Simulation summary

When the conversion of adsorbed CH3 and adsorbed oxygen into adsorbed CH2 and adsorbed OH on Ru(10-15) is calculated with RPBE//rev-vdW-DF2, the energy barrier measured from the isolated adsorbed reactants is 1.70 eV.
We ran transition-state theory on r2SCAN+rVV10 on the reaction O-H* + HfCp(NMe2)3 → O-Hf(C5H5)(NMe2)2* + HNMe2 (HfCp(NMe2)3 = (cyclopentadienyl)tris(dimethylamido)hafnium) at a full inhibitor layer of butylphosphonic acid (bound by BuPO3H2 + OH* → PC4H10O3* + H2O; 3.3 per nm²) on amorphous HfO2 surface with an OH density of 6.7 nm⁻² (1.19 nm² supercell, gas pressure 10 Pa) (remark: not checked against measurements; from a constrained structure, not a true saddle; one patch of a glass that a learned potential made; with estimated vibrations) and found that its log10 of the forward prefactor in s⁻¹ at 250 °C, with the adsorbed state as the initial state is 8.1 and its log10(k/s⁻¹) from the adsorbed state at 250 °C is -37.5.